Simulation summary

Q: What does r2SCAN+D3(BJ) give for delafossite silver aluminate (R-3m, rhombohedral)?
A: The static k value is 10.0.

Task: estimate the GGA-PBEsol result for Ba2InO3F (P4/nmm, tetragonal) (+2% (001) biaxial strain, out-of-plane dimension fixed).
Answer: static k value 40.2

Task: estimate the r²SCAN result for ZnAl4As4S (R3m, rhombohedral) (+2.4% (0001) biaxial strain, out-of-plane dimension fixed).
Answer: static k value 10.8

Task: estimate the r²SCAN result for Fr2PdH6 (Fm-3m, cubic) (2 GPa).
Answer: static k value 5.2

Task: estimate the GGA-PBEsol result for LT-zirconium molybdate.
Answer: static k value 12.4

Q: What does r²SCAN give for SrSbBiO6 (P312, trigonal)?
A: The static k value is 9.8.

Q: What does r2SCAN+D4 give for GaAsS4 (I-4, tetragonal)?
A: The static k value is 8.5.

Task: estimate the r²SCAN result for Na3Ba2CaP2As (Amm2, orthorhombic) (with the lattice vectors of Na3Ba2CaP2Sb).
Answer: static k value 23.4

Q: What does r²SCAN give for MgSbSe2I (C2/m, monoclinic)?
A: The static k value is 22.9.

Q: What does GGA-PBEsol give for ordered AlP0.4As0.6 (I-4m2, tetragonal)?
A: The static k value is 11.2.

Q: What does GGA-PBEsol give for 10H-ZnS (P63mc) (-0.8% biaxial strain in the (0001) plane)?
A: The static k value is 8.9.
When unstrained ZnS (phase not stated) is measured, the static permittivity is 8.3 (bulk value).

Task: estimate the r2SCAN+D4 result for Cs3TeO4F (P-43m, cubic) ((111) biaxial strain, ε = +3%).
Answer: static k value 7.6

Task: estimate the GGA-PBEsol result for ordered Sc0.5In0.5N (P3m1, trigonal).
Answer: static k value 13.1

Q: What does GGA-PBEsol give for AgAlGeO4 (I-4)?
A: The static k value is 7.3.

Task: estimate the GGA-PBEsol result for Al2Se3 (Cc) (+1% biaxial strain in the (001) plane).
Answer: static k value 9.9

Q: What does r²SCAN give for ilmenite magnesium titanate?
A: The static k value is 17.9.
In experiments on MgTiO3 (R-3), the static permittivity is 16.

Q: What does GGA-PBEsol give for strontium germanate (Pm-3m, cubic) (10 GPa)?
A: The static k value is 18.4.
Experimentally, SrGeO3 (perovskite, Pm-3m) has a static permittivity of 100 (approximate, powder compact, capacitance at 100 kHz, decompressed high-pressure phase, far-IR reflectivity and capacitance).

Task: estimate the N12 result for K2CaMgAs2 (P-4m2, tetragonal) (remark: doubtful).
Answer: static k value 12.8

Task: estimate the r²SCAN result for Sc2PbSnO6 (R3, rhombohedral).
Answer: static k value 22.0

Task: estimate the r²SCAN result for Ba2Mg2O2SeTe (P3m1, trigonal).
Answer: static k value 9.6

Task: estimate the GGA-PBEsol result for RbCaCO3F (P-6m2, hexagonal).
Answer: static k value 7.9

Task: estimate the GGA-PBEsol result for LiNbO3-type zinc metagermanate (R3c, rhombohedral).
Answer: static k value 18.9

Q: What does GGA-PBEsol give for ordered NaAlSe1.5S0.5 (P1, triclinic)?
A: The static k value is 9.6.

Q: What does r2SCAN+D3(BJ)-ATM give for La2YScO6 (P-6m2, hexagonal)?
A: The static k value is 18.9.

Q: What does GGA-PBEsol give for ordered SrLuCuSe1.5S1.5 (Cm, monoclinic) (+3% strain along [010], no Poisson relaxation)?
A: The static k value is 16.9.

Q: What does r²SCAN give for CsKS (R-3m, rhombohedral) (with the lattice vectors of CsKSe)?
A: The static k value is 7.6.

Task: estimate the r2SCAN+D4 result for ordered Mg0.2Cd0.8O (I-4, tetragonal) (remark: doubtful).
Answer: static k value 9.8

Q: What does r2SCAN+D3(BJ)-ATM give for SrCa2As2 (P-3m1) (+2.4% biaxial strain in the (0001) plane)?
A: The static k value is 13.5.

Task: estimate the r2SCAN+D3(BJ)-ATM result for ordered Al0.75In0.25P0.75As0.25 (Pmm2, orthorhombic).
Answer: static k value 10.3

Q: What does PBEsol+D3(BJ)-ATM give for ordered Cd0.25Mg0.75S0.75Se0.25 (Pmm2, orthorhombic)?
A: The static k value is 7.3.

Task: estimate the DFT-LDA result for wurtzite BeO (P63mc) (-1% biaxial strain in the (10-10) plane).
Answer: static k value 6.7
Measurements on unstrained BeO (hexagonal, P63mc) find a static permittivity of 6.4.

Q: What does r²SCAN give for ilmenite-type NaNbO3 (R-3)?
A: The static k value is 14.1.
Experimentally, NaNbO3 (perovskite, Pbcm) has a static permittivity of 350.